{"compound": "A15 V3Sn", "method": "DFT-PBE", "density of states within about 0.2 eV of the Fermi level [states/eV per atom]": 1.481}